compound, symmetry, method, formation energy [eV atom⁻¹]
Ta9W6TlIn2, Pmmn, DFT (r2SCAN), -0.05
TlIn2F7, C2/m, r²SCAN+rVV10, -2.70
Ti9Zn6Sn2N6, P-1, DFT (r2SCAN), -1.07
SrY2Ga2O5S2, I4/mmm, r²SCAN+rVV10, -2.72
VSiO4, Cmcm, r²SCAN+U, -2.69
LaPt3, Pm-3m, DFT (r2SCAN), -0.88
Cs2AuTi9N12, P-1, DFT (r2SCAN), -1.49
Li20Al4H7F25, Cm, DFT (r2SCAN), -2.69